Simulation summary

r2SCAN run on NASICON-type NaHf2(AsO4)3 finished: electric field gradient V_zz at Na = -0.76 ×10²¹ V/m², η of the EFG at Na = 0.00, abs(C_Q) for Na = 1.91 MHz, frequency of the uppermost Na NQR line = 0.955 MHz, electric field gradient V_zz at Hf = -2.01 ×10²¹ V/m², η of the EFG at Hf = 0.00
r2SCAN run on triclinic Li2CuW2O8 (P-1) finished: elastic constant C44 = 53.1 GPa, elastic constant C55 = 69.6 GPa, elastic constant C66 = 53.6 GPa, elastic constant C14 = 5.7 GPa, elastic constant C15 = -56.1 GPa, elastic constant C16 = 29.9 GPa
r2SCAN run on tetragonal La2PdAu3Ge4 (P-4m2) finished: imaginary part of the interband dielectric function at 0.5 eV = 68, imaginary part of the interband dielectric function at 0.75 eV = 38, imaginary part of the interband dielectric function at 1 eV = 26, imaginary part of the interband dielectric function at 1.25 eV = 18, imaginary part of the interband dielectric function at 1.5 eV = 18, imaginary part of the interband dielectric function at 2 eV = 19
HSE06 run on AuVSe2 (P63/mmc) finished: computed band gap = 1.37 eV
r2SCAN+rVV10 run on monoclinic Rb2K3US6 (C2/m) finished: N_6d(E_F) of U in states/(eV·U atom) = 0.006, N_5f(E_F) of U in states/(eV·U atom) = 0.022, N_3p(E_F) of S in states/(eV·S atom) = 1.24
r2SCAN+rVV10 run on monoclinic BaNbS4 (C2/c) finished: average Bader charge of Ba = 1.51 e, average Bader charge of Nb = 1.80 e, average Bader charge of S = -0.83 e
r2SCAN run on Y6BiO12 (R-3) finished: max. atomic-sphere spin moment m_s = 0.40 μB
r2SCAN+U run on monoclinic Y2CuPdO6 (P21/c) finished: Cu–O nearest-neighbor distance = 1.93 angstrom, Pd–O nearest-neighbor distance = 2.00 angstrom, Y–O nearest-neighbor distance = 2.26 angstrom
r2SCAN run on TiRh6Ga (P4/mmm) finished: average Bader volume of Ti = 8.8 Å3, average Bader volume of Rh = 15.2 Å3, average Bader volume of Ga = 10.8 Å3
r2SCAN run on Ag6Al5 (Cm) finished: elastic constant C11 = 144 GPa, elastic constant C12 = 77.3 GPa, elastic constant C13 = 88.4 GPa, elastic constant C22 = 155 GPa, elastic constant C23 = 71.2 GPa, elastic constant C33 = 147 GPa
r2SCAN run on tetragonal VMn3Ir12 (P4/mmm), Mössbauer hyperfine parameters of 193Ir finished: site-averaged isomer shift δ_IS (rel. to Ir metal) = 0.52 mm/s
r2SCAN run on tetragonal Hf2ZnIn (P4/mmm) finished: 5p orbital population per In atom (occupied states) = 2.6, band center ε_5p − E_F of occupied In states = -2.90 eV
r2SCAN run on HfCoRuGa (F-43m) finished: N(E_F) = 0.077 per eV per atom
r2SCAN run on tetragonal ScHfBi (I4/mmm) finished: electric field gradient V_zz at Sc = -3.02 ×10²¹ V/m², η of the EFG at Sc = 0.00, abs(C_Q) for Sc = 16.1 MHz, frequency of the uppermost Sc NQR line = 3.44 MHz, electric field gradient V_zz at Hf = -14.1 ×10²¹ V/m², η of the EFG at Hf = 0.28
r2SCAN+rVV10 run on triclinic C35H24N2O14Rh2 (P-1) finished: energy separation ΔE to the next valence band = 0.03 eV
r2SCAN run on monoclinic Na2Ru3O8 (C2/m) finished: energy above the ground-state hull = 55 meV/atom, cohesive energy (E_coh) = 4.67 eV atom⁻¹, crystal density = 4.84 g cm⁻³